Q: What does AM05 give for monoclinic TiSiO₄ (titanium orthosilicate) [P2] (remark: doubtful)?
A: The m_e* is 5.49 mₑ.